Calculated properties

r²SCAN gives Br substituting for Se in LaRbSe2 (space group R-3m) (doped with 6.25% bromine) an a of 4.457 Å, a c of 23.86 Å, a mean distance between the dopant and its 3 nearest neighbours of 3.214 Å and a per-atom volume change ΔV/V_0 of -0.302 %.

r²SCAN gives Ga9Cu2Sc3 (space group Immm) an a of 4.015 Å, a lattice parameter b of 9.755 Å and a c of 11.72 Å.

r²SCAN gives In4Pt2Rh (space group C2/m) an a of 7.197 Å, a lattice parameter b of 4.162 Å, a c of 10.01 Å, a ρ of 10.86 g cm⁻³, an average nearest-neighbour interatomic distance of 2.709 Å and an avg. distance from In to its 6 NNs of 2.802 Å.

GGA-PBEsol predicts that CdLiRbSe2 (space group I-4m2) has an a of 4.296 Å, a c of 14.18 Å, a ρ of 4.602 g cm⁻³, an average nearest-neighbour interatomic distance of 2.848 Å and an avg. distance from Cd to its 4 NNs of 2.652 Å.

r2SCAN+rVV10 predicts that MoNbTa2Se8 (space group Imm2) has an a of 3.422 Å, a lattice parameter b of 25.93 Å and a c of 5.931 Å.

r2SCAN+D3(BJ) gives Cl substituting for S (site 7 of 7) in ordered SnPtS3.5Se0.5 (space group Pm) (sublattice concentration 1/14) an a of 6.276 Å, a lattice parameter b of 3.625 Å, a c of 11.41 Å, a mean distance between the dopant and its 3 nearest neighbours of 2.758 Å and a per-atom volume change ΔV/V_0 of 1.755 %.

r²SCAN gives Hf2Ta3Si4 (space group P21/c) an a of 6.822 Å, a lattice parameter b of 6.817 Å, a c of 6.663 Å, a ρ of 11.50 g cm⁻³, an average nearest-neighbour interatomic distance of 2.553 Å and a conventional unit-cell parameter β of 109.4 °.

r²SCAN gives MgHfCd2 (space group P4/mmm) an a of 4.705 Å, a c of 3.730 Å, a ρ of 8.599 g cm⁻³, an average nearest-neighbour interatomic distance of 3.002 Å and an avg. distance from Cd to its 14 NNs of 3.199 Å.

GGA-PBEsol predicts that Ga substituting for Ge (4-fold site) in Zn4CuCa2Ge3 (space group C222) (sublattice concentration 1/9) has an a of 5.741 Å, a lattice parameter b of 5.783 Å, a c of 10.76 Å, a mean distance between the dopant and its 4 nearest neighbours of 2.479 Å and a per-atom volume change ΔV/V_0 of 0.103 %.

HSE gives O substituting for N (site 1 of 3) in TiMg2SiN4 (space group Pmn2_1) (sublattice concentration 1/16) an a of 6.401 Å, a lattice parameter b of 5.664 Å, a c of 5.058 Å, a mean distance between the dopant and its 4 nearest neighbours of 1.991 Å and a per-atom volume change ΔV/V_0 of 0.411 %.

r²SCAN predicts that Pd13Ag3 (space group Amm2) has an a of 7.853 Å, a lattice parameter b of 7.933 Å and a c of 7.868 Å.

r²SCAN predicts that a sheet of ZrSHBr has an a of 3.568 Å and a geometric thickness (center to center of the outermost atoms) of 3.523 Å.